Simulation summary

Cd5Al3 (space group Amm2) by DFT-PBEsol -> longest Cd bond length in the first coordination shell 3.137 Å
monoclinic V3Mn3Sn2 (space group #6), 2.5 GPa by DFT (LDA) (remark: doubtful) -> density of states within about 0.2 eV of the Fermi energy 0.793 states/eV per atom, spin polarization around the Fermi energy 9.41 %, highest spin magnetic moment among all atomic sites 1.947 μB
SiO2 (space group P6222), +1% biaxial strain in the (11-20) plane by DFT-r2SCAN -> average electron effective mass 0.52 m_0; vs experiment: SiO2 (amorphous): electron mass = 0.5 m_e (film, tunnelling effective mass, thermally grown thin oxide, Fowler-Nordheim tunnelling)
tetragonal VZrC2 (space group #123), at the lattice parameters of HfZrC2 by DFT (LDA) -> density of states within about 0.2 eV of the Fermi energy 0.612 states/eV per atom, average Fermi velocity 3.333 10⁵ m/s, highest spin magnetic moment among all atomic sites 0.000 μB
rhombohedral AgCu2Al (space group #160) by PET-OMAD-S (machine-learned potential) -> elastic constant C44 23.33 GPa, polycrystalline Poisson's ratio ν (Hill average) 0.407, polycrystalline longitudinal sound velocity 4.473 km/s, polycrystalline transverse sound velocity 1.774 km/s, θ_D from the mean sound velocity 251.7 K
tetragonal Ce3ZrO8 (space group #123) by PBE+U -> mean atomic volume 13 Å³/atom
monoclinic ZrNbTi2Ge2Si6 (space group #5) by DFT (LDA) (remark: doubtful: it includes the strain energy of another functional's geometry) -> ΔE_f -0.6 eV/atom
beta-tetrabromosilane, -1.5% axial strain in the [001] direction by rev-vdW-DF2 -> average electron effective mass 0.61 m_0
trigonal NbWS3Te (space group #156), -3% equibiaxial strain in (0001) by DFT-PBE -> density of states within about 0.2 eV of the Fermi energy 0.310 states/eV per atom
hexagonal TaV2N3 (space group #187) by MACE-MPA-0 (machine-learned potential) -> B_0 254 GPa
rhombohedral InAlO3 (space group #155) by PBE+D3 -> calculated direct gap E_g,dir 2.885 eV
monoclinic Sm2Mn13Ni4C2 (space group #12) by DFT-PBE -> ΔE_f -0.1 eV/atom